compound & space group & system & method & remark & result \\
\hline
Co2PtNi2 & - & film, in (001) orientation,, thickness ≈ 8 Å, indexed as {110} in the underlying tetragonal cell, Mn substituted for the outermost Co & PBEsol+DMFT & - & largest lasting moment of a d shell in the paramagnet 4.050 μB; largest instantaneous moment of a d shell 4.123 μB \\
CsVI3 & P63/mmc & neutral V interstitial, 30-atom cell, from the pure elements & r2SCAN+D3(BJ) & not the ground state & formation energy 3.3 eV \\
elpasolite Cs2NaBiF6 & Fm-3m, #225 & neutral V_Cs, 30-site supercell, all Δμ = 0 relative to the elemental phases & DFT (PBEsol) & - & formation energy 4.9 eV \\
HfGeSi2O8 & Immm, #71 & neutral V_O (next to 2 Si), simulation box of 36 atoms & AM05 & - & theoretical gap between filled and empty levels 0.762 eV \\
rhombohedral perovskite LaNiO3 & - & (11-20) surface, 8.1 Å slab & DFT (r2SCAN) & - & mean distance to the nearest neighbour 1.981 Å; distance between the film's outermost nuclei 7.491 Å; shortest distance between two atoms 1.839 Å \\
FeCo6Pd & P3m1 & (11-20) surface, 3.8 Å film & hybrid DFT (HSE06) & - & largest spin moment on one atom 3.262 μB \\
BaCaZn2Sn2 & Imm2, #44 & - & optB88-vdW & doubtful: it includes the strain energy of another functional's geometry & formation energy -0.5 eV per atom \\
Nb6AlGaC2 & Amm2 & - & DFT (PBEsol) & - & density of states within about 0.4 eV of the Fermi level 0.452 states/eV per atom; energy of mixing from Nb3GaC and Nb3AlC in the Cmcm structure -0.008 meV/atom \\
HfNAt & Pmmn, #59 & ultrathin sheet, 1-layer-thick film & SCAN+rVV10 & - & electron effective mass 0.26 electron masses \\
UPAs & P4/nmm, #129 & (100) surface, 7.6 Å slab & PBEsol+SOC & doubtful & surface energy 1.6 J/m² \\
WAu & Pm-3m & (110) surface, 18.1 Å film & DFT (PBEsol) & - & surface energy -0.2 J/m² \\
Zr2SbP & P63/mmc, #194 & - & DFT (PBEsol) & - & volume 21 Å³ per atom \\
A15 Nb3Ir & - & Sr_Nb, on 1 of 24 sublattice sites & DFT (r2SCAN) & - & density of states within about 0.4 eV of the Fermi level 0.660 states/eV per atom \\
Li2CaHfF8 & I-4, #82 & O_F (next to 1 Hf and 1 Li), on 1 of 32 sublattice sites & PBE0 & doubtful & theoretical widest gap near the Fermi level 4.835 eV \\
Pt2Ni5 & C2/m & (001) surface, 11.3 Å film & hybrid DFT (HSE06) & doubtful: the cells may be in different spin or electronic states, so their differences needn't come from the stated change & density of states within about 0.2 eV of the Fermi level 0.287 states/eV per atom; spin polarisation near the Fermi level -17.81 %; largest spin moment on one atom 1.200 μB \\
hexagonal yttrium indate & P63cm, #185 & Ru_In, on 1 of 6 sublattice sites & DFT (PBEsol) & doubtful: differences from other cells or methods may come from unequal k-meshes, smearings or other settings & largest spin moment on one atom 1.849 μB \\
Hf2MoPd & P4/mmm & Pb substituting for Mo, 1 in 8 & DFT (PBEsol) & - & substitution energy 1.0 eV \\
Mg2Cd2S3Se & Cm, #8 & - & DFT-LDA & - & theoretical widest gap near the Fermi level 1.701 eV; theoretical gap between filled and empty levels 1.701 eV \\
Al5P2As2Sb & R3m, #160 & (11-20) surface, 8.0 Å slab & hybrid DFT (HSE06) & - & ionization energy 5.6 eV \\
In2SSe2 & I41md & Ti substituting for In, 1 in 12 & DFT (r2SCAN) & - & lattice constant a 7.479 Å; lattice constant c 12.07 Å; mean distance from the doped site to its 4 nearest neighbours 2.465 Å; change in volume per atom -0.772 % \\
Au3Al3SeS5 & Cm & - & MACE-MPA-0 (machine-learned potential) & - & formation energy -0.7 eV per atom \\
Mg2LaZn2 & I4/mmm, #139 & (100) surface, 4.3 Å slab & DFT (r2SCAN) & - & work function 3.4 eV \\
Cd2Hg2ZnS5 & I-4m2, #119 & (100) surface, 6.1 Å slab & DFT (PBEsol) & - & ionization energy 5.6 eV \\
Ta4NbW11 & P-4m2, #115 & neutral V_Ta (next to 8 W), 32-site supercell, all Δμ = 0 relative to the elemental phases & SG4 & doubtful: it includes the strain energy of another functional's geometry & formation energy 4.9 eV \\